{"formula": "freestanding (-111)-oriented monoclinic HfO2 (P21/c) thin film with a thickness of 6 cation layers", "case": "with 2 H2O taken up on each face, doped with 2 N for O and 1 O vacancy per 44 Å² cell, dopants in the middle layers", "xc": "r2SCAN+rVV10", "remark": "not checked against measurements; sensitive to the arrangement of H", "vacuum-level step change abs(ΔE_vac(doped) − ΔE_vac(undoped)) [eV]": 0.31}
{"formula": "slab model of the tetragonal ZrO2 (101) surface (P42/nmc, free-standing, 6 cation layers)", "case": "indexed on a 3.6 × 3.6 × 5.2 Å cell, with 2 H2O taken up on each face, doped with 1 Ge for Zr per 45 Å² cell, dopants in the middle layers", "xc": "r2SCAN+rVV10", "remark": "not checked against measurements; sensitive to the arrangement of H", "vacuum-level step change abs(ΔE_vac(doped) − ΔE_vac(undoped)) [eV]": 0.01}
{"formula": "freestanding (-111)-oriented monoclinic HfO2 (P21/c) thin film with a thickness of 6 cation layers", "case": "with 2 H2O taken up on each face, doped with 1 Si for Hf per 44 Å² cell, dopants in the middle layers", "xc": "r2SCAN on r2SCAN+rVV10 geometries", "remark": "not checked against measurements; sensitive to the arrangement of H", "vacuum-level step change abs(ΔE_vac(doped) − ΔE_vac(undoped)) [eV]": 0.06}
{"formula": "freestanding (-111)-oriented monoclinic ZrO2 (P21/c) thin film with a thickness of 6 cation layers", "case": "with 2 H2O taken up on each face, doped with 1 Al for Zr and 1 interstitial H per 44 Å² cell, dopants in the middle layers", "xc": "LDA on r2SCAN+rVV10 geometries", "remark": "not checked against measurements; sensitive to the arrangement of H", "vacuum-level step change abs(ΔE_vac(doped) − ΔE_vac(undoped)) [eV]": 0.24}